Calculated properties

## Co(0001) (clean surface), surface Co atom (bonded to 9 Co, and to 2 C of the adsorbate; 0.3 Å above the adsorbate-free surface's top heavy atom) beside intact adsorbed CoCp(CO)2, coverage = 1.19/nm2
r²SCAN+rVV10 results
shortest bond length Co-Co: 2.50 Å
longest bond length Co-Co: 2.64 Å
shortest bond length Co-C (to the adsorbate): 2.02 Å
longest bond length Co-C (to the adsorbate): 2.05 Å